[HSE] Co6 Fe1 Pd1 (P3m1, no. 156), (11-20) face, 6.3-Å-thick slab (remark: doubtful: the run may have ended in a false, metastable or unconverged electronic or spin state): E_vac − EF = 4.2 eV
[HISS] Ti6RhCu (I4/mmm), (100) surface, 4.3 Å film: E_vac − EF = 4.1 eV
[TM] Ag1 Au1 Sc1 (I4mm, no. 107), (110) face, 7.4-Å-thick slab: E_vac − EF = 4.2 eV
[GGA-PBEsol] TiHfCN (P4/mmm), (110) surface, 8.8 Å film: E_vac − EF = 3.2 eV
[TM] Nb1 O8 Ti1 W2 (Imm2, no. 44), (010) face, 3.4-Å-thick slab: E_vac − EF = 5.1 eV
[HSE] HfTiPt2Se8, Ga substituting for Pt (site 1 of 2) in a sheet, 1 in 4: E_vac − EF = 5.9 eV
[r2SCAN+D3(BJ)] Hf2 S4 Se2 Ta1 (C2/m, no. 12), two-dimensional (2D) nanosheet, layer number N = 1: E_vac − EF = 5.2 eV
[GGA-PBEsol] Co1 Cr3, film, in (001) orientation,, ~8 Å thick ({110} of the parent cubic lattice), outermost Co replaced by Fe (remark: doubtful): E_vac − EF = 5.1 eV
[r²SCAN] NbNi2 (P63/mmc), (10-10) surface, 8.2 Å film: E_vac − EF = 4.3 eV
[r²SCAN] Mo5 V2 (C2/m, no. 12), (001) face, 13.6-Å-thick slab: E_vac − EF = 3.7 eV
[HSE] CaNiSiGe2 (I4mm), (100) surface, 6.3 Å film: E_vac − EF = 4.2 eV
[GGA-PBEsol] Mo2SeTe3, neutral Te vacancy (site 1 of 3) in a sheet, 36-atom cell (remark: doubtful): E_vac − EF = 4.5 eV